Simulation summary

Q: What does GGA-PBEsol give for TaVCN (Pmn2_1) (superlattice with a 1 + 1 repeat)?
A: The atomic volume is 9.9 Å³ per atom.

Task: estimate the GGA-PBE result for Ta6BSi2 (P-62m).
Answer: atomic volume 15.6 Å³ per atom

Q: What does MACE-MPA-0 (machine-learned potential) give for Ba2TaSnO6 (P4/mmm)?
A: The atomic volume is 15.0 Å³ per atom.

Task: estimate the GGA-PBEsol result for ordered Sr3Sn0.5Ge0.5O (P4/mmm) (superlattice with a 1 + 1 repeat).
Answer: atomic volume 25.7 Å³ per atom